Simulation summary

| Crystal | Symmetry | Case | Method | IP [eV] |
|---|---|---|---|---|
| Ca2NBr | No. 166 | (11-20) surface plane, 5.5 Å film | HSE06@PBE | 3.53 |
| SrLaCuTe3 (strontium lanthanum copper telluride) | No. 11 | (0 1 0) surface plane, 6.6 Å film | HSE | 4.81 |
| La2WN4 | Fddd | (001) surface, 6.6 Å film | r²SCAN | 5.03 |
| TlHBr2 | - | (100)-oriented film, about 7 Å thick (on the ordered crystal's own axes) | r²SCAN | 6.31 |